Computed values

compound  space group  method  remark  ΔH_mix relative to K2NaLuF6 (I4/m) and Cs2NaLuF6 (I4/m) [meV/atom]
tetragonal CsKNaLuF6  #82  AM05  doubtful: it includes the strain energy of another functional's geometry  7.725